Simulation summary

A Ni dopant on a Sn site in rutile SnO<sub>2</sub> (P4<sub>2</sub>/mnm) was studied in r2SCAN with HSE06 band edges (remark: less sure for a partly filled d or f shell; a charge may not be stable; the carriers may be the host's own; the host's gap may be too narrow; this method missed its lab check), where its transition level (+2/0) above E<sub>v</sub> equals 0.20 eV and its transition level (+2/0) below E<sub>c</sub> equals 2.65 eV.

Within HSE06 hybrid DFT, the complex formed by a P dopant on a N site and a P dopant on a N site in wurtzite GaN (P6<sub>3</sub>mc) (minimum-energy configuration at every charge state) (remark: not checked against measurements) is found to have a transition level (+2/0) above E<sub>v</sub> of 0.84 eV, a pressure coefficient of ε(+2/0) − E<sub>V</sub> of 5 meV/GPa and a pressure coefficient of the energy separation from the (+2/0) level up to the CBM of 33 meV/GPa.